Computed values

HSE12 predicts that the (100) face of ScSeS (P-1) (slab thickness = 7.4 Å) has an electron affinity of 3.39 eV.
GGA-PBEsol gives the W_Ta defect in monoclinic lanthanum tantalate (P2_1/c) (sublattice concentration 1/4) (remark: doubtful) a substitution energy of 3.41 eV.
r²SCAN predicts that the Ge_Mn defect in β-MnNi (sublattice concentration 1/16) has a lattice constant a of 2.918 Å, a mean distance from the doped site to its 8 nearest neighbours of 2.515 Å and a change in volume per atom of -0.089 %.
HSE predicts that the Pt_Si defect (6-fold site) in benitoite-type BaSi4O9 (sublattice concentration 1/8) has a substitution energy of 7.11 eV.
HSE predicts that Hf2CSn (R-3m) has a density of states within about 0.4 eV of the Fermi level of 0.377 states/eV per atom.
GGA-PBEsol gives the V_Mn (q = 0) defect (site 2 of 2) in Mn3K2S4 (P2/c) (36-atom simulation cell) (remark: not the ground state) a net spin moment of the cell of 53 μB and a largest spin moment on one atom of 4.133 μB.
r²SCAN gives In2Sc3YN6 (Amm2) a lattice constant a of 4.646 Å, a lattice constant b of 4.647 Å and a lattice constant c of 13.87 Å.
mBEEF predicts that the (110) face of Al4Co5Ta (P4/mmm) (slab thickness = 7.9 Å) has a density of states within about 0.2 eV of the Fermi level of 0.746 states/eV per atom.
BEEF-vdW predicts that the (100) face of CoHfSi (P4/nmm) (slab thickness = 11.1 Å) has a density of states within about 0.2 eV of the Fermi level of 0.725 states/eV per atom.
GGA-PBEsol predicts that the (001) surface of Pb5Se4Te (Immm) (10.9 Å film) has a calculated band gap of 0.00 eV.
HISS gives the (11-20) face of Al4GaN2As3 (R3m) (slab thickness = 7.3 Å) (remark: doubtful: it includes the strain energy of another functional's geometry) a surface energy of 0.04 J/m2.
GGA-PBEsol predicts that the (11-20) face of Rh4TiMg3 (R-3m) (slab thickness = 4.3 Å) has a work function of 4.19 eV.
HSE predicts that the (001) face of dibarium silicide (Ba2Si) (Pnma) (slab thickness = 10.0 Å) has a calculated band gap of 0.35 eV.
HSE gives Tl2O6BrCl (R3m) a mean electron effective mass of 0.96 m_e.
BEEF-vdW predicts that Sn substituting for Nb in C15 NbCr2 (Fd-3m) (1 in 8) has a density of states within about 0.4 eV of the Fermi level of 1.013 states/eV per atom.
r2SCAN+SOC gives the (110) face of Mo10Ta (C2/m) (slab thickness = 12.4 Å) a density of states within about 0.2 eV of the Fermi level of 0.694 states/eV per atom.